When Hf3Nb2Pt (Cmmm) (lattice fixed to that of Ta3Nb2Pt) is calculated with r²SCAN, the ⟨d_NN⟩ is 2.790 Å and the average distance from the Hf site to its first coordination shell is 2.978 Å.

We ran r²SCAN on YCu4Al2 (I4/mmm) (-3.6% biaxial strain in the (001) plane, other dimensions held) and found that its ⟨d_NN⟩ is 2.452 Å, its minimum distance from Cu to its nearest neighbors is 2.346 Å and its maximum first-shell bond length around copper is 3.045 Å.

When CuNbO3 (C2/m) (ε = +4.5% along [100], all other strain components zero) is calculated with HSE06, the ⟨d_NN⟩ is 1.855 Å, the minimum distance from O to its nearest neighbors is 1.771 Å and the maximum first-shell bond length around oxygen is 2.083 Å.

We ran PBEsol on Hf2S2SeTe (P2_1/m) (lattice fixed to that of Pt2S2SeTe) and found that its ⟨d_NN⟩ is 2.521 Å and its avg. NN distance at the Hf site (6 neighbors) is 2.590 Å.

When CuAu-type RhMn (lattice fixed to that of PtMn) is calculated with PBEsol, the ⟨d_NN⟩ is 2.679 Å and the avg. NN distance at the Rh site (12 neighbors) is 2.700 Å.

When CaSbAsO6 (P-31m) (lattice fixed to that of SrSbAsO6) is calculated with r²SCAN, the ⟨d_NN⟩ is 1.996 Å and the avg. NN distance at the Ca site (6 neighbors) is 2.509 Å.

When PdPt5B2 (Immm) (lattice fixed to that of PdNi5B2) is calculated with r²SCAN, the ⟨d_NN⟩ is 2.097 Å and the average distance from the Pt site to its first coordination shell is 2.050 Å.

When In2Al3N3P2 (R3m) (+3% uniaxial strain along [0001], other dimensions held) is calculated with r²SCAN, the ⟨d_NN⟩ is 2.099 Å, the minimum distance from N to its nearest neighbors is 1.918 Å and the maximum first-shell bond length around nitrogen is 2.189 Å.

We ran HSE06+D3 on C7H9NO2Se (P1) (ε = +2.4% along [001], all other strain components zero) and found that its ⟨d_NN⟩ is 1.187 Å, its minimum distance from N to its nearest neighbors is 1.022 Å and its maximum first-shell bond length around nitrogen is 1.026 Å.

We ran PBEsol on CoPt2Ni8 (C2/m) (+1% equibiaxial strain in (010), other strain components zero) and found that its ⟨d_NN⟩ is 2.460 Å, its minimum distance from Co to its nearest neighbors is 2.462 Å and its maximum first-shell bond length around cobalt is 2.515 Å.

When Pb3Si3N8 (P-6) (lattice fixed to that of Ge3Si3N8) is calculated with r²SCAN, the ⟨d_NN⟩ is 1.790 Å and the avg. NN distance at the Pb site (4 neighbors) is 2.089 Å.

When wolframite-type NiMoO4 (-3% equibiaxial strain in (001), other strain components zero) is calculated with HSE06, the ⟨d_NN⟩ is 1.835 Å, the minimum distance from Mo to its nearest neighbors is 1.762 Å and the maximum first-shell bond length around molybdenum is 2.102 Å.

We ran r²SCAN on Sc4S3 (Cmmm) (applied [010]–[100] shear of +3.38%) and found that its ⟨d_NN⟩ is 2.552 Å, its minimum distance from Sc to its nearest neighbors is 2.551 Å and its maximum first-shell bond length around scandium is 2.575 Å.

We ran r²SCAN on a sheet of HfSn2Se6 (on the lattice of HfSn2S6) and found that its ⟨d_NN⟩ is 2.659 Å, its separation of the outermost nuclei along the surface normal is 3.293 Å and its avg. NN distance at the Se site (3 neighbors) is 2.669 Å.

When Y2TiFe3Ge4 (C222) (on the lattice of Y2MnFe3Ge4) is calculated with PBEsol, the ⟨d_NN⟩ is 2.468 Å and the avg. NN distance at the Ti site (4 neighbors) is 2.439 Å.

When Fr2Sb3 (Fmmm) (lattice fixed to that of Fr2Bi3) is calculated with PBEsol, the ⟨d_NN⟩ is 3.295 Å and the avg. NN distance at the Sb site (2 neighbors) is 2.808 Å.

When Sn3Ge2Si (P3m1) (+1.5% equibiaxial strain in (0001), other strain components zero) is calculated with r²SCAN, the ⟨d_NN⟩ is 2.619 Å, the minimum distance from Ge to its nearest neighbors is 2.414 Å and the maximum first-shell bond length around germanium is 2.681 Å.

When TiNi2Pt (P4/mmm) (+3% biaxial strain in the (001) plane, other dimensions held) is calculated with r²SCAN, the ⟨d_NN⟩ is 2.658 Å, the minimum distance from Ti to its nearest neighbors is 2.658 Å and the maximum first-shell bond length around titanium is 2.702 Å.

We ran r²SCAN on ScPtAu2 (P4/mmm) (on the lattice of ScPtPd2) and found that its ⟨d_NN⟩ is 2.808 Å and its avg. NN distance at the Au site (12 neighbors) is 2.811 Å.

When SnHf2S2Se4 (P3m1) (lattice fixed to that of SnPt2S2Se4) is calculated with r²SCAN+rVV10, the ⟨d_NN⟩ is 2.600 Å and the avg. NN distance at the Hf site (6 neighbors) is 2.612 Å.

We ran r²SCAN on Ti3MoCu2 (P-3m1) (lattice fixed to that of Ti3MoAl2) and found that its ⟨d_NN⟩ is 2.714 Å and its avg. NN distance at the Cu site (14 neighbors) is 2.938 Å.

When VMo4S4Se6 (P3m1) (lattice fixed to that of VSn4S4Se6) is calculated with rev-vdW-DF2, the ⟨d_NN⟩ is 2.554 Å and the avg. NN distance at the Mo site (6 neighbors) is 2.592 Å.

When CuBiTe (C2/c) (on the lattice of AuBiTe) is calculated with r²SCAN, the ⟨d_NN⟩ is 2.654 Å.

We ran HSE06 on Li7TaO6 (R3) (+1% equibiaxial strain in (10-10), other strain components zero) and found that its ⟨d_NN⟩ is 1.930 Å, its minimum distance from O to its nearest neighbors is 1.868 Å and its maximum first-shell bond length around oxygen is 2.081 Å.

We ran PBEsol on Ir2Ag3Cu2 (C2/m) (lattice fixed to that of Co2Ag3Cu2) and found that its ⟨d_NN⟩ is 2.554 Å and its average distance from the Ir site to its first coordination shell is 2.447 Å.

We ran HSE06+D3 on HP1-SiS2 (P21/c) (-3.6% uniaxial strain along [001], other dimensions held) and found that its ⟨d_NN⟩ is 2.118 Å, its minimum distance from Si to its nearest neighbors is 2.115 Å and its maximum first-shell bond length around silicon is 2.127 Å.

When Pd5PtSn8 (P2/m) (applied [001]–[010] shear of +3.6%) is calculated with r²SCAN, the ⟨d_NN⟩ is 2.704 Å, the minimum distance from Sn to its nearest neighbors is 2.667 Å and the maximum first-shell bond length around tin is 3.088 Å.

When 4H-ZnS (P63mc) (+3.6% shear strain between [0001] and [1-100]) is calculated with HSE06, the ⟨d_NN⟩ is 2.342 Å, the minimum distance from S to its nearest neighbors is 2.341 Å and the maximum first-shell bond length around sulfur is 2.358 Å.

When SrGa2 (P6/mmm) (ε = +4.5% along [1-100], all other strain components zero) is calculated with r²SCAN, the ⟨d_NN⟩ is 2.839 Å, the minimum distance from Sr to its nearest neighbors is 3.470 Å and the maximum first-shell bond length around strontium is 3.540 Å.

When alpha-SnSe (Pnma) (applied [100]–[001] shear of +2.25%) is calculated with r²SCAN+rVV10, the ⟨d_NN⟩ is 2.755 Å, the minimum distance from Sn to its nearest neighbors is 2.751 Å and the maximum first-shell bond length around tin is 2.778 Å.

When CoPd5 (R32) (-3% biaxial strain in the (0001) plane, other dimensions held) is calculated with PBEsol, the ⟨d_NN⟩ is 2.623 Å, the minimum distance from Co to its nearest neighbors is 2.628 Å and the maximum first-shell bond length around cobalt is 2.688 Å.

When BaZnSi (P6_3/mmc) (+2.4% equibiaxial strain in (10-10), other strain components zero) is calculated with r²SCAN, the ⟨d_NN⟩ is 2.862 Å, the minimum distance from Si to its nearest neighbors is 2.516 Å and the maximum first-shell bond length around silicon is 2.555 Å.